Simulation summary

Task: estimate the r2SCAN+rVV10 result for Cs2 Pd3 S4 (P63/mmc).
Answer: m_e* in the ab plane 1.0 m_0 and electron effective mass along c 1.6 m_0

Q: What does r2SCAN meta-GGA give for Ag1 Ti1 V1 (I4/mmm)?
A: The mean atoms-in-molecules (AIM) charge on Ti is 0.80 e, the mean atoms-in-molecules (AIM) charge on V is -0.30 e and the mean atoms-in-molecules (AIM) charge on Ag is -0.50 e.